DFT results

Task: estimate the LDA result for rhombohedral HfWCSi (R3m, no. 160) (at 20 GPa) (remark: doubtful: the average over energy may be far from the value at the Fermi level itself, and can even change the other way).
Answer: electronic density of states near the Fermi level (within about 0.2 eV) 0.327 states/eV per atom

Q: What does TASK give for orthorhombic Pb3GeS2Se2 (Cmmm, no. 65)?
A: The median photon energy hν for optical transitions is 3.443 eV.

Q: What does PET-OMat-S (machine-learned potential) give for LaPd4Al3 (C2/m)?
A: The compression modulus is 102 GPa.

Task: estimate the WC result for rhombohedral CrGaB2O6 (R-3, no. 148).
Answer: largest on-site spin moment 2.684 μB, magneto-crystalline anisotropy energy per atom (positive values indicate an easy axis) -0.007 meV per atom, uniaxial magnetocrystalline anisotropy constant Ku (positive for easy axis) -0.131 MJ/m³ and orbital magnetic moment μL of the most magnetic species -0.037 μB